First-principles data

With PBEsol, we obtain for Zr2TaNbGe2 (Immm, No. 71) (biaxial ε_∥ = -3%, (001) plane) (remark: without LO-TO splitting) a highest zone-center phonon frequency of 302 cm⁻¹. Calculations on CdZn4Se4Te (Imm2) (at 2 GPa) with Stillinger-Weber (force field) (remark: without LO-TO splitting) yield a highest zone-center phonon frequency of 338 cm⁻¹. With HSE06, we obtain for Ba3HfZrTiO9 (P3m1, No. 156) (remark: without LO-TO splitting) a highest zone-center phonon frequency of 799 cm⁻¹. Calculations on VNi (P21/m) (-1.6% uniaxial strain along [010]) with r2SCAN (remark: without LO-TO splitting) yield a highest zone-center phonon frequency of 318 cm⁻¹.